When ordered SbSe1.5S0.5 (Cm) is calculated with TM (remark: doubtful: it includes the strain energy of another functional's geometry), the energy relative to the composition-weighted average of SbSe2 and SbS2 in their C2/m forms is -1.268 meV/atom.